When AlNiO3 (No. 161) (in the TiNiO3 lattice) is calculated with MACE-MPA-0 (machine-learned potential), the elastic stiffness c44 is 24.54 GPa, the Poisson's ratio νH in the Hill approximation is 0.329, the polycrystalline P-wave velocity is 6.169 km/s, the transverse sound velocity vt of the polycrystalline aggregate is 3.117 km/s and the Debye temperature (elastic) is 475.5 K.